Calculated properties

According to MACE-MPA-0 (machine-learned potential), tetragonal VMnN (#119) has a mean atomic volume of 9.9 Å3/atom.

According to r²SCAN, trigonal CdHgTe<sub>2</sub> (#156) (ε_[11-20] = +1%, uniaxial) has a mean atomic volume of 35.5 Å3/atom.